First-principles data

Pt<sub>3</sub>GeBi<sub>5</sub> (P31m); r2SCAN+rVV10; layer strain when freed -0.5 %; layer spacing in the crystal 5.96 Å; shortest contact between layers 3.45 Å
Bi3S4 (R-3m); r2SCAN+rVV10; layer strain when freed -0.3 %; layer spacing in the crystal 12.12 Å; shortest contact between layers 3.61 Å
La<sub>4</sub>N<sub>3</sub> (R-3m); r2SCAN+rVV10; layer strain when freed -0.8 %; layer spacing in the crystal 12.67 Å; shortest contact between layers 4.39 Å
Cd(SH)Br (P6<sub>3</sub>mc); r2SCAN+rVV10; layer strain when freed -0.5 %; layer spacing in the crystal 5.97 Å; shortest contact between layers 2.98 Å
HfTe<sub>2</sub> (R-3m); r2SCAN+rVV10; layer strain when freed 0.2 %; layer spacing in the crystal 6.96 Å; shortest contact between layers 4.16 Å
Ni5AsTe2 (I4/mmm); r2SCAN+rVV10; layer strain when freed -0.3 %; layer spacing in the crystal 9.33 Å; shortest contact between layers 3.86 Å
Rh<sub>2</sub>TiTe<sub>3</sub> (P2<sub>1</sub>/m); r2SCAN+rVV10; layer strain when freed 0.0 %; layer spacing in the crystal 6.55 Å; shortest contact between layers 3.62 Å